First-principles data

Ba5Ag2 in #15 by r²SCAN => E_form -0.1 eV/atom
Y16Mg3Ni4Al in #160 by r²SCAN => E_form -0.2 eV/atom
beta-YbAlB4 by r²SCAN => E_form -0.5 eV/atom
Ba3Al2Si2 in #71 by r²SCAN => E_form -0.5 eV/atom
Sr2CuGaO3S in #129 by r²SCAN => E_form -2.2 eV/atom
Fe2PaHfO8 in #119 by r²SCAN+U => E_form -2.7 eV/atom
Nb2VSe2S4 in P3m1 by r²SCAN+rVV10 => E_form -1.1 eV/atom
CrPt9In2 in P4/mmm by r²SCAN => E_form -0.4 eV/atom
LaIrPtAl5 in #44 by r²SCAN => E_form -0.9 eV/atom
Fr2CaBr2Cl2 in #139 by r²SCAN+rVV10 => E_form -2.4 eV/atom
Mg2InSi in #11 by r²SCAN => E_form 0.0 eV/atom
LaMn2CmO6 in #26 by r²SCAN+U => E_form -2.9 eV/atom
Sr2CoScPO3 in #129 by r²SCAN => E_form -2.6 eV/atom
La3PdZn in #12 by r²SCAN => E_form -0.4 eV/atom
KNaPb2F6 in P21/c by r²SCAN => E_form -2.7 eV/atom
CaV4O8 in #12 by r²SCAN+U => E_form -2.6 eV/atom
Sc4NiC2Bi in P-6m2 by r²SCAN => E_form -0.6 eV/atom
C7H8N2O3S in #2 by r²SCAN+rVV10 => E_form -0.3 eV/atom
YNi2Al10 in #63 by r²SCAN => E_form -0.4 eV/atom
YCo4Zn8 in #139 by r²SCAN => E_form -0.2 eV/atom
Ta2CoP in #11 by r²SCAN => E_form -0.7 eV/atom
Ni9In2Sn in #123 by r²SCAN => E_form -0.1 eV/atom
Rb2ErPuTe4 in #10 by r²SCAN+rVV10 => E_form -1.5 eV/atom
PtInF7 in #14 by r²SCAN => E_form -2.1 eV/atom